Compound  Symmetry  Case  Method  Remark  Result
amorphous oxide with a metal composition of In:Ga:Zn = 1:2:1  -  O atom (bonded to 2 In and 1 Zn; 3.49 Å from the defect) at an O vacancy (charge 0; the missing O was bonded to 2 In and 1 Ga; nearest metals Zn at 1.5 Å, Ga at 1.8 Å, In at 2.2 Å, In at 2.4 Å and In at 3.7 Å)  r2SCAN  such values missed their lab check; a learned potential made the glass  ¹⁷O NMR quadrupolar coupling parameter C_Q -3.90 MHz; ηQ 0.71
a 6-layer stack of MoS2 in AbA CaC AbA CaC AbA BcB stacking  -  sites lettered from the bottom, anions in capitals  optB86b-vdW  not checked against measurements  V_2 − V_1 (mean electrostatic potential at each layer's atoms, layers numbered from the bottom) 65.3 mV; V_3 − V_2 (mean electrostatic potential at each layer's atoms, layers numbered from the bottom) -56.5 mV; V_4 − V_3 (mean electrostatic potential at each layer's atoms, layers numbered from the bottom) 56.7 mV; V_5 − V_4 (mean electrostatic potential at each layer's atoms, layers numbered from the bottom) -58.4 mV; V_6 − V_5 (mean electrostatic potential at each layer's atoms, layers numbered from the bottom) -66.4 mV
clean (-111)-oriented monoclinic ZrO2 surface  -  Zr atom (bonded to 4 N, and to 2 O of the surface) of intact adsorbed Zr(NMe2)4, adsorbed at a surface density of 0.75 × 10¹⁴ per cm²  r2SCAN ΔSCF on r2SCAN+rVV10 geometries  not checked against measurements; at best metastable, as a reacted form is lower; less sure for a transition metal in a compound  core-level Zr 3d5/2 binding-energy shift relative to Zr bonded to 4 N in gaseous Zr(NMe2)4 0.43 eV; initial-state part of the Zr 3d5/2 shift (relative to Zr bonded to 4 N in gaseous Zr(NMe2)4) 1.33 eV; final-state (screening) part of the Zr 3d5/2 shift (relative to Zr bonded to 4 N in gaseous Zr(NMe2)4) -0.90 eV
monoclinic gallium oxide  -  substitutional carbon on the oxygen site paired with substitutional lithium on the gallium site, charge +2, at a 6-fold site of Ga, 3-fold site of O and a 4-fold site of O, C1 symmetry, local vibrational mode: the highest of 3, mainly a stretch of O-C  r2SCAN  its lab check passed, but had no case like this; the structure may be metastable in r2SCAN  ¹²C→¹³C isotope shift of the harmonic frequency for the defect's C atom -34.7 cm^-1; ¹⁶O → ¹⁸O isotope shift of the harmonic frequency for an O atom 1.28 Å from the defect C atom -18.7 cm^-1
the aqueous equilibrium [MoO(OH)3(H2O)] + C5H8O2 ⇌ [MoO(C5H7O2)(OH)2(H2O)] + H2O  -  ligand, in any protonation state: acetylacetonate  PBE0-D3(BJ)/SMD//B3LYP-D4 with no outer waters  not checked against measurements, and ωB97M-V/SMD's mean absolute error on binding constants is 9.3 log units  base-10 logarithm of the equilibrium constant at 25 °C 5.7
SnS-type Janus monolayer SnGeS2 having Ge–S atoms on the top face and Sn–S atoms on the bottom face  -  optimized after seeding polar displacements  r2SCAN+rVV10  not checked against measurements  mean effective charge of a metal cation over its polar off-centre shift 4.1 e
HCOOH on Ru(0001) in the presence of preadsorbed Cp (1.3 × 10¹⁴ cm⁻²)  -  cell cross-section 1.59 nm^2  rev-vdW-DF2  -  net QTAIM charge on the adsorbate -0.11 e; Δφ on adsorption -0.28 eV; highest unscaled harmonic adsorbate frequency ω_max 2982 cm^-1
bare Ir(111)  -  C atom (bonded to H, 2 C and Ru; one of 7 alike) of intact adsorbed Ru(EtCp)2, coverage 0.98 per nm²  r2SCAN ΔSCF on r2SCAN+rVV10 geometries  not checked against measurements; partly dissociated, with a bond stretched by over 18%; at best metastable, as a reacted form is lower  core-level C 1s binding-energy shift (relative to C bonded to H, 2 C and Ru in gaseous Ru(EtCp)2, a mean over 7 such atoms, after adding the adsorbate-free surface's work function) 0.40 eV; initial-state part of the C 1s shift (relative to C bonded to H, 2 C and Ru in gaseous Ru(EtCp)2, a mean over 7 such atoms, after adding the adsorbate-free surface's work function) 2.27 eV; final-state (screening) part of the C 1s shift (relative to C bonded to H, 2 C and Ru in gaseous Ru(EtCp)2, a mean over 7 such atoms, after adding the adsorbate-free surface's work function) -1.87 eV
initially bare TiN(100), then modified (N replaced by 2 O: 1.4 per nm²)  -  recoil ejection of TiO2 from the surface, kick along the outward normal to the group TiO2 as a whole with ligands that it shared with its neighbours, which has 4 Ti-N and 4 O-Ti bonds to the surface and whose Ti lies 1.65 Å below the highest atom, 0.71 nm² cell at 0 K  r2SCAN molecular dynamics  not checked against measurements; a weaker kick sends it skimming sideways, and might free it in the end; the threshold for a recoil of one of its atoms alone could be quite different  minimum recoil kinetic energy needed to escape the surface 12.5 eV; Eth(recoil)/E_removal(frozen atoms) 1.06
an extra La atom in silicon-rich hydrogenated amorphous silicon nitride (SiN:H) with 13% H  -  Fermi level at mid-gap  HSE06 on r2SCAN geometries  not checked against measurements; the glass is a bond-switching model  stable charge state q 1 e
surface reaction Al(CH3)(ads) + H(ads) → Al(ads) + CH4(ads) on Al-terminated Ni2Al3(10-11)  -  -  rev-vdW-DF2  this method puts whole depositions too far uphill  ΔE of reaction with adsorbates at infinite separation 0.25 eV
Ar segregant at the Al-terminated Mo(110)/α-Al2O3(0001) coincidence interface  -  one solute per 0.77 nm² of interface, lattice-matched at 11:4 surface cells with a 7.1° twist, mismatch strain of 2.4% and -3.9% taken up by Al2O3  r2SCAN  not checked against measurements; an idealized interface, with no sites tried inside the Al2O3; the cell's two interfaces act on each other across the thin layer; a lower, rearranged form isn't counted  minimum segregation energy over all sites, relative to a substitutional site in bulk Mo (negative if bound) -4.23 eV
(110) face of bare tantalum  -  ordered monolayer of the phosphonic acid C12H11O3P (R-PO(OH)2 → RPO3H* + ½ H2, R = biphenyl-4-yl), 5.21 molecules/nm², 2 per cell  BEEF-vdW on rev-vdW-DF2 geometries  not checked against measurements; a proton has passed between the heads, so the equation gives their average form  reaction energy per molecule relative to the uncoated surface and gas-phase molecules (negative = favorable) -2.18 eV
the reaction TiCl4* → TiCl3* + Cl* on Si-terminated C54-TiSi2(111) precovered with 5.9 I per nm²  -  1.36 nm² cell  optB88-vdW//rev-vdW-DF2  the same calculation in rev-vdW-DF2 missed its lab check on clean surfaces' barriers; the layer has a lower arrangement that the search missed; any barrier to entering the layer is left out; only an estimate, as no saddle converged  transition-state energy relative to the gas-phase reactant -0.09 eV
F-doped amorphous Ga-Zn-O (one F_O, Ga:Zn = 1:5)  -  on a threefold-coordinated O site with Ga (1.80, 1.82 Å) and Zn (1.96 Å) neighbors in the pristine host  HSE06 (relaxed in HSE06)  a learned potential made the glass; not checked against measurements; one site in one model; one of its charges may have a lower form; the ion has left its site, so it's more like an interstitial near a neutral vacancy; includes a lasting rearrangement of the glass  (-1/+1) defect level below the bottom of the conduction band -0.62 eV
wurtzite gallium nitride  P6_3mc  arsenic interstitial, +3 charge state, 1 × 10²⁰ defects per cm³, excluding scattering by free carriers, isotropic average  HSE06 (partly with r2SCAN force constants) + T-matrix and Boltzmann transport  the same calculation in r2SCAN missed its lab check on dopants that give free carriers; the defect's scattering is probably a little low  LTC at 300 K with the defect modelled as massless and altering only the interatomic force constants 87.8 W/(m·K)
the reaction AlH(CH3)2* → Al(CH3)2* + H* on Al/Ni-terminated NiAl(110) precovered with 7.5 Cl per nm²  -  0.94 nm² cell  harmonic transition-state theory on r2SCAN+rVV10//rev-vdW-DF2  the same calculation in rev-vdW-DF2 missed its lab check on clean surfaces' barriers; the layer rearranges into a higher form than its reference, and a lower one may exist; the saddle has no imaginary mode on a rigid slab; the saddle is mainly another motion than the bond's breaking  200 °C forward rate constant, log10(k/s⁻¹) 11.4; 300 °C forward rate constant, log10(k/s⁻¹) 11.6; 400 °C forward rate constant, log10(k/s⁻¹) 11.8; log10 of the reverse rate constant in s⁻¹ at 300 °C, per site at unit coverages 9.2
hexagonal molybdenum monocarbide  P-6m2  bismuth diffusion via vacancies, substituting for C, as a complex with a vacant C site  r2SCAN  this method missed its lab check  Ea for diffusion at constant cv 3.28 eV
entrance-channel complex of the gas-phase SiF3OH + H2O → SiF2(OH)2 + HF protolysis  -  2S+1 = 1  ωB97X-D3(BJ)  -  length of the Si–F bond that is cleaved in the reaction 1.58 Å; Mayer bond index of the Si-F bond that the reaction cleaves 1.14; length of the H–O bond that is cleaved in the reaction 0.97 Å; Mayer bond index of the H-O bond that the reaction cleaves 0.99; Si–O separation for the bond created by the reaction 3.64 Å; Mayer bond order for the silicon–oxygen bond established in the course of the reaction 0.03
single Sb adatom at a square-microfacet (A-type) step on the Pt(111) surface  -  -  PBEsol  -  distance to the nearest Pt atom at the step's foot 2.66 Å; AIM atomic charge at the step's foot 0.79 e; Hirshfeld local magnetic moment magnitude at the bottom of the step 0.00 Bohr magnetons
the reaction HCHO* → HCO* + H* on Mo(110) precovered with 8.9 Cl per nm²  -  1.12 nm² cell  r2SCAN+rVV10//rev-vdW-DF2  the same calculation in rev-vdW-DF2 missed its lab check on clean surfaces' barriers; the layer rearranges into a higher form than its reference, and a lower one may exist  activation energy from the adsorbed reactant 0.62 eV; reverse reaction barrier with respect to separately adsorbed products 0.83 eV; transition-state destabilization relative to the clean surface, both energies referenced to the gas (positive = less stable) 1.90 eV
N2O* dissociation to NO* + N* on PF3/Rh(111) with 3.0 PF3 species/nm²  -  cell cross-section 1.01 nm^2  harmonic transition-state theory on optB88-vdW//rev-vdW-DF2  the same calculation in rev-vdW-DF2 missed its lab check on clean surfaces' barriers; the saddle is mainly another motion than the bond's breaking  200 °C forward rate constant, log10(k/s⁻¹) 10.8; 300 °C forward rate constant, log10(k/s⁻¹) 11.0; 400 °C forward rate constant, log10(k/s⁻¹) 11.1; log10 of the reverse rate constant in s⁻¹ at 300 °C, per site at unit coverages -3.8; log10 of the reactive sticking coefficient at 300 °C, neglecting site blocking by the layer -0.2
H/Si(100)-(2×1) with H-Si-Si-H dimers  -  etch step (*Si)2(*SiH)SiH + F2(g) → (*Si)2SiHF + *SiHF (F2 breaking the Si-Si dimer bond; biaxially strained by -2%), supercell cross-section 1.14 nm²  HSE06-D3(BJ)//r2SCAN+rVV10  its k-points omit Γ, so the gap may be too wide; the molecule's second half may instead land elsewhere or escape  calculated gap between the highest occupied and lowest unoccupied levels of the thin slab with adsorbed products, including surface states 2.07 eV
Cr segregant at the Ti-terminated Cu(111)/TiN(111) coincidence interface  -  one solute per 0.66 nm² of interface, lattice-matched at 4:3 surface cells with a 30° twist, mismatch strain of -2.4% and -2.4% taken up by TiN  PBEsol  the same calculation in r2SCAN missed its lab check; an idealized interface, with no sites tried inside the TiN; the conductor would break within itself first  Δ(2γ_int) per solute atom in the Rice-Wang model, solute on the Cu fracture surface (negative = embrittling) 0.28 eV
polar orthorhombic ZrO2 (space group 29) with cation-site Y at 12.5% and compensating O vacancies on 3.12% of the O sublattice  -  -2% biaxial strain relative to the polar phase's (001) plane, lowest-energy orientation for this phase, one Zr28Y4O62 SQS cell  LDA  not checked against measurements  smallest pseudocubic lattice constant 4.955 Å; pseudocubic lattice parameter bpc, with apc ≤ bpc ≤ cpc 5.115 Å; largest pseudocubic lattice parameter 5.264 Å
amorphous In-Zn mixed oxide with a molar In-to-Zn ratio of 1:1  -  O atom (bonded to 1 In and 2 Zn; to 2 In and 2 Zn without the defect; 2.90 Å from the defect) at an O vacancy (charge 0; the missing O was bonded to 1 In and 2 Zn; nearest metals In at 1.2 Å, Zn at 1.8 Å, Zn at 1.8 Å, In at 3.4 Å and Zn at 3.5 Å)  r2SCAN  not checked against measurements; a learned potential made the glass; with the core hole its sign may differ  initial-state O 1s core-level binding energy shift relative to the O average in the defect-free film -0.37 eV; initial-state contribution to the O 1s binding energy shift, referenced to the same atom with no defect present -0.42 eV
the reaction RhCl(CO)2* → RhCl(CO)* + CO* on Si-terminated MnP-type RhSi(011) (axes b < a < c) precovered with 20.2 Rh per nm²  -  1.58 nm² cell  r2SCAN+rVV10//rev-vdW-DF2  the same calculation in rev-vdW-DF2 missed its lab check on clean surfaces' barriers; the surface itself rearranges; an adsorbed state may be short-lived; it may split as it lands  activation energy from the adsorbed reactant 0.18 eV
alpha-cristobalite SiO2 (101) surface carrying 4.9 × 10¹⁴ single silanols/cm²  -  band of the rock of CH3 bonded to Al (mixed with the motion of the slab's own bonds; the higher in wavenumber of 2 such; 2 modes per cell) at the reacting site after the step Hf-O-H* + AlMe3 → Hf-O-AlMe2* + CH4 (earlier: HfCl4 binds at O-H and loses Cl as HCl, then H2O replaces the grafted group's Cl with OH, releasing HCl (three times)), supercell cross-section 1.6 nm²  r2SCAN+rVV10  such values missed their lab check in r2SCAN+rVV10; the product may have lower forms; less sure, as it couples to atoms that were held  lowest harmonic normal-mode frequency within the band 708 cm^-1; position of the band's highest-lying mode in the harmonic approximation 741 cm^-1; harmonic infrared absorption frequency for surface-normal polarisation 740 cm^-1; harmonic frequency for in-plane polarization 711 cm^-1
reconstructed a-InGaZnO4 surface with OH, further modified with 5.2 HF per nm²  -  recoil ejection of F from the surface, F coordinated to 1 Zn of the surface, topmost atom 0.69 Å higher, F kicked straight out along the normal, lateral cell area 1.16 nm², 0 K  HSE06 on r2SCAN geometries  not checked against measurements; a learned potential made the glass  ΔE for removal of neutral F to infinity (all atoms frozen) 5.97 eV
bare buckled-dimer Ge(100), p(2×2) cell, following nitrogen adsorption to 9.4 × 10¹⁴ cm⁻²  -  1.28 nm^2 surface supercell  r2SCAN+rVV10  a rebuilt layer, which a real surface needn't reach  mean Bader charge before modification of surface Ge bonded to 2 N of the added atoms 0.03 e; post-modification mean Bader charge of surface Ge bound to 2 added N 1.07 e; pre-modification average Ge–Ge back-bond distance (bonds that remain unbroken) at surface Ge sites that bind 2 added N 2.491 Å; average length of the unbroken Ge–Ge back bonds after surface modification, for surface Ge atoms with 2 added N attached 2.473 Å
hydroxylated α-Al2O3(0001) (15.3 bridging OH nm⁻²)  -  reaction O-H* + Al2Me6 → O-Al2Me5* + CH4 (first ligand exchange), slab area 1.37 nm² per cell  HSE06-D3(BJ)//r2SCAN+rVV10  not checked against measurements; a bond of the adsorbed molecule has already changed; that state lies past the path's highest saddle  pre-reaction adsorption energy (negative = energetically favorable) -1.50 eV
gas-phase dissociative ionization e⁻ + BMe2(NMe2) → BMe2 + NMe2⁺ (rearranged) + 2 e⁻  -  -  CCSD(T)//ωB97X-D3(BJ)  not checked against measurements  thermochemical threshold at 0 K 11.07 eV